Simulation summary

Calculations on LiTaO3 [Cmcm] with MACE-MPA-0 (machine-learned potential) yield an energy relative to the R3c phase of 169.6 meV per atom.